BiMnNiO6Tl (Pc), double counting: following, bands: r2scan, kelvin: 600, wavelength: 633 by r2SCAN+DMFT at 600 K with no U on the anions => reflectivity at 633 nm (DMFT) 29 %, optical absorption coefficient α at λ = 633 nm (DMFT) 10.4 per μm, E(α = 5 μm⁻¹) in DMFT (insulator) 1.5 eV, α_sol (200 nm insulator film, DMFT) 66 %
orthorhombic perovskite lanthanum vanadium trioxide, double counting: following, bands: r2scan, kelvin: 600, wavelength: 633 by r2SCAN+DMFT at 600 K with no U on the anions (remark: as a metal, which may be false) => reflectivity at 633 nm (DMFT) 14 %
NbO4Ti (I41md), double counting: following, bands: r2scan, kelvin: 600, wavelength: 633 by r2SCAN+DMFT at 600 K with no U on the anions => reflectivity at 633 nm (DMFT) 16 %, optical absorption coefficient α at λ = 633 nm (DMFT) 6.8 per μm, E(α = 5 μm⁻¹) in DMFT (insulator) 1.1 eV, α_sol (200 nm insulator film, DMFT) 56 %
AuFeO2 (R-3m), double counting: following, bands: pbesol, kelvin: 600, wavelength: 633 by PBEsol+DMFT at 600 K with no U on the anions => reflectivity at 633 nm (DMFT) 32 %, optical absorption coefficient α at λ = 633 nm (DMFT) 3.7 per μm, E(α = 5 μm⁻¹) in DMFT (insulator) 2.0 eV, α_sol (200 nm insulator film, DMFT) 42 %
YTiO3 (Cc), double counting: following, bands: r2scan, kelvin: 600, wavelength: 633 by r2SCAN+DMFT at 600 K with no U on the anions => reflectivity at 633 nm (DMFT) 22 %, optical absorption coefficient α at λ = 633 nm (DMFT) 18.1 per μm, E(α = 5 μm⁻¹) in DMFT (insulator) 1.3 eV, α_sol (200 nm insulator film, DMFT) 74 %
V2WO6 (P321), double counting: following, bands: r2scan, kelvin: 600, wavelength: 633 by r2SCAN+DMFT at 600 K with no U on the anions => reflectivity at 633 nm (DMFT) 20 %, optical absorption coefficient α at λ = 633 nm (DMFT) 8.6 per μm, E(α = 5 μm⁻¹) in DMFT (insulator) 0.7 eV, solar-weighted absorptance of a 200 nm layer from dynamical mean-field theory 81 %
O6TaV3 (R3), double counting: following, bands: r2scan, kelvin: 600, wavelength: 633 by r2SCAN+DMFT at 600 K with no U on the anions (remark: with a gap that is probably too wide) => reflectivity at 633 nm (DMFT) 20 %, optical absorption coefficient α at λ = 633 nm (DMFT) 9.0 per μm, E(α = 5 μm⁻¹) in DMFT (insulator) 1.4 eV, solar-weighted absorptance of a 200 nm layer from dynamical mean-field theory 70 %
vanadium(IV) oxide (P4/nmm), double counting: following, bands: r2scan, kelvin: 600, wavelength: 633 by r2SCAN+DMFT at 600 K with no U on the anions => reflectivity at 633 nm (DMFT) 18 %, optical absorption coefficient α at λ = 633 nm (DMFT) 6.2 per μm, E(α = 5 μm⁻¹) in DMFT (insulator) 1.5 eV, solar-weighted absorptance of a 200 nm layer from dynamical mean-field theory 54 %
MnNi5O12Ti2 (P1), double counting: following, bands: r2scan, kelvin: 600, wavelength: 633 by r2SCAN+DMFT at 600 K with no U on the anions => reflectivity at 633 nm (DMFT) 19 %, optical absorption coefficient α at λ = 633 nm (DMFT) 8.6 per μm, E(α = 5 μm⁻¹) in DMFT (insulator) 1.1 eV, α_sol (200 nm insulator film, DMFT) 76 %
monoclinic lutetium nickelate, double counting: following, bands: r2scan, kelvin: 600, wavelength: 633 by r2SCAN+DMFT at 600 K with no U on the anions => reflectivity at 633 nm (DMFT) 23 %, optical absorption coefficient α at λ = 633 nm (DMFT) 18.4 per μm, E(α = 5 μm⁻¹) in DMFT (insulator) 0.6 eV, α_sol (200 nm insulator film, DMFT) 94 %
O4TiV (C2/m), double counting: following, bands: r2scan, kelvin: 600, wavelength: 633 by r2SCAN+DMFT at 600 K with no U on the anions => reflectivity at 633 nm (DMFT) 18 %, optical absorption coefficient α at λ = 633 nm (DMFT) 5.0 per μm, E(α = 5 μm⁻¹) in DMFT (insulator) 2.0 eV, α_sol (200 nm insulator film, DMFT) 56 %
copper chromium disulfide (P21/m), double counting: following, bands: r2scan, kelvin: 600, wavelength: 633 by r2SCAN+DMFT at 600 K with no U on the anions => reflectivity at 633 nm (DMFT) 38 %, optical absorption coefficient α at λ = 633 nm (DMFT) 29.3 per μm, E(α = 5 μm⁻¹) in DMFT (insulator) 1.0 eV, α_sol (200 nm insulator film, DMFT) 85 %
CrVWO6 (P42nm), double counting: following, bands: r2scan, kelvin: 600, wavelength: 633 by r2SCAN+DMFT at 600 K with no U on the anions => reflectivity at 633 nm (DMFT) 22 %, optical absorption coefficient α at λ = 633 nm (DMFT) 12.9 per μm, E(α = 5 μm⁻¹) in DMFT (insulator) 1.2 eV, α_sol (200 nm insulator film, DMFT) 78 %
O6Ti2V (P42/m), double counting: following, bands: r2scan, kelvin: 600, wavelength: 633 by r2SCAN+DMFT at 600 K with no U on the anions => reflectivity at 633 nm (DMFT) 21 %, optical absorption coefficient α at λ = 633 nm (DMFT) 3.3 per μm, E(α = 5 μm⁻¹) in DMFT (insulator) 2.8 eV, α_sol (200 nm insulator film, DMFT) 45 %